First-principles data

Crystal & Space group & System & Method & Remark & Result & lab value \\
\hline
GaIr$_{2}$Ti & I4/mmm & neutral Ir$_\text{Ga}$, 32-atom supercell, elemental reference states & r²SCAN & - & E$_{form}$ 1.38 eV & - \\
LiNbO3-type TiNiO$_{3}$ & - & Cu$_\text{Ni}$, 1 of 8 replaced & HSE06 & not the ground state & calculated E$_{LUMO}$ − E$_{HOMO}$ 2.838 eV; total spin magnetic moment of the cell 15 Bohr magnetons; largest local magnetic moment (spin contribution) 1.705 Bohr magnetons & - \\
W$_{2}$SeTe$_{3}$ & - & Cl$_\text{Te}$ (site 1 of 3) in a sheet, 1 of 18 replaced & r²SCAN & doubtful & ΔE$_{sub}$ 0.29 eV & - \\
InTlNa$_{2}$S$_{4}$ & P2/m & neutral V$_\text{Tl}$, 32 atoms/cell & r²SCAN & - & total spin magnetic moment of the cell 3 Bohr magnetons; largest local magnetic moment (spin contribution) 0.336 Bohr magnetons & - \\
Pd$_{7}$ScGe$_{2}$ & - & (100) thin film, ca. 8 Å thick, in the ordered crystal's own setting, outermost Pd sites occupied by Ni & PBEsol & doubtful: the cells may differ in a second way, such as a distortion that only some of them made, so their differences needn't come from the stated change & work function Φ 4.40 eV & - \\
CuMnTi$_{4}$ & P4/mmm & - & r²SCAN & - & D(E) averaged from about 0.4 eV below to about 0.4 eV above E$_{F}$ 1.259 states/eV per atom & - \\
Mg2Cd3S3Se2 & Imm2 & (100) surface, 6.2 Å film & HISS & - & calculated minimum direct band gap 3.044 eV & - \\
Mo$_{2}$MgO$_{5}$ & Cmcm & S$_\text{O}$ (next to 1 Mg and 3 Mo), 1 of 30 replaced & r²SCAN & - & avg. dopant–NN distance (4 neighbors) 2.502 Å & - \\
Zn2Ge2Sb3As & C2 & - & PBEsol & - & bulk modulus B$_{0}$ 55 GPa & - \\
Ga$_{5}$Ca$_{3}$ & P2$_{1}$/m & neutral V$_\text{Ca}$ (next to 6 Ca and 9 Ga), 32-atom cell, Ga-rich growth conditions & SevenNet-0 (machine-learned potential) & - & E$_{form}$ 0.38 eV & - \\
AlPt$_{5}$ & P4/mmm & - & PBEsol & - & E$_{f}$ -0.39 eV atom⁻¹ & - \\
wurtsalt ZrZnN$_{2}$(11-20) surface & - & 4.9-Å-thick slab & r2SCAN+rVV10 & - & calculated bandgap 2.00 eV & - \\
PdRh$_{4}$Ti$_{5}$(101) surface & P4/mmm & 11.5-Å-thick slab & HISS & - & work function Φ 3.58 eV & - \\
HgSe(100) surface & Pmmn & 4.3-Å-thick slab & HISS+SOC & - & calculated bandgap 2.39 eV & bulk HgSe (F-43m): band gap = 0.0 eV (zero-gap material) \\
InAu$_{4}$Sb & P2/c & neutral In$_\text{Au}$ (site 2 of 2), 24 atoms/cell & HSEsol & - & D(E) averaged from about 0.4 eV below to about 0.4 eV above E$_{F}$ 0.300 states/eV per atom & - \\
AgMgBa(100) surface & I4/mmm & 9.4-Å-thick slab & HSE06 & doubtful & D(E) averaged from about 0.2 eV below to about 0.2 eV above E$_{F}$ 0.547 states/eV per atom & - \\